Calculations on wurtzite GaN co-doped with Ca (16.7% of cation sites) and Si (16.7% of cation sites) ((0001) film, in-plane biaxial strain 0%, a single quasi-random Ga32Ca8Si8N48 configuration) with r2SCAN+rVV10 yield a Q_Bader(Ga), mean of 1.64 e, a Q_Bader(Ca), mean of 1.45 e, a Q_Bader(Si), mean of 3.12 e and a Q_Bader(N), mean of -1.86 e.

Calculations on layered hexagonal (held flat) GaN with Ca on 16.7% of the cation sites and Hf on 16.7% of the cation sites (clamped to the wurtzite phase's (0001) plane at 0% biaxial strain, one quasi-random Ga32Ca8Hf8N48 cell) with r2SCAN+rVV10 yield a Q_Bader(Ga), mean of 1.65 e, a Q_Bader(Ca), mean of 1.41 e, a Q_Bader(Hf), mean of 2.35 e and a Q_Bader(N), mean of -1.73 e.

Calculations on vacancy-compensated Ga-doped ZrO2 in the antipolar Pbca structure, 12.5% Ga on cation sites, 3.12% V_O on O sites (epitaxial constraint: polar phase (001), biaxial strain -2%, orientation of lowest energy for this phase, 1 SQS, Zr28Ga4O62) with r2SCAN+rVV10 yield a Q_Bader(Ga), mean of 2.00 e, a Q_Bader(Zr), mean of 2.68 e and a Q_Bader(O), mean of -1.34 e.

With r2SCAN+rVV10, we obtain for Gd-doped layered hexagonal GaN (33.3% of cation sites, layers held flat) (in-plane lattice fixed to that of wurtzite (0001) at 0% biaxial strain, one Ga32Gd16N48 special quasirandom structure) a Q_Bader(Ga), mean of 1.61 e, a Q_Bader(Gd), mean of 1.88 e and a Q_Bader(N), mean of -1.70 e.

Calculations on GaN with dual cation substitution by Be (12.5%) and Sn (12.5%) in the layered-hexagonal (h-BN-type) phase, layers held planar (stress-free, Ga36Be6Sn6N48 SQS supercell, one configuration) with r2SCAN+rVV10 yield a Q_Bader(Ga), mean of 1.69 e, a Q_Bader(Sn), mean of 2.14 e, a Q_Bader(Be), mean of 1.74 e and a Q_Bader(N), mean of -1.75 e.